Computed values

compound  symmetry  theory  remark  enthalpy of formation [eV per atom]
Cs6RbKAu4P4  Cm  DFT (PBEsol)  -  -0.46
Al3 Ir2 Rh1 Zr3  P-62m  DFT (PBEsol)  -  -0.90
Mg4 Sc1 Zn5  P4/mmm  MACE-MPA-0 (machine-learned potential)  -  -0.15
Al1 Ga1 Se3  R3c  DFT (LDA)  doubtful: it includes the strain energy of another functional's geometry  -0.62
NbW3S8  R-3m  SCAN+rVV10  doubtful: it includes the strain energy of another functional's geometry  -0.74
Nb3Co4Ge4  Immm  MACE-MPA-0 (machine-learned potential)  -  -0.36
Ni1 Rh3  Pmmm  DFT (PBEsol)  -  0.03
Al3 Ga1 Mg4 S10  Cm  rev-vdW-DF2  -  -1.34
Fe1 Ga2 Ni5  I4/mmm  DFT (PBEsol)  -  -0.22
Cu8Al3  C2/m  DFT (r2SCAN)  -  -0.20
Bi4 In8 S1 Se3  C222  r²SCAN+rVV10  doubtful: it includes the strain energy of another functional's geometry  -0.30
La1 Mn4 Sn4 Y2  Immm  DFT (PBEsol)  -  -0.29